Simulation summary

MgMnSe2 [R-3m, no. 166]
functional: DFT-r2SCAN
largest spin moment within a sphere: 4.45 μB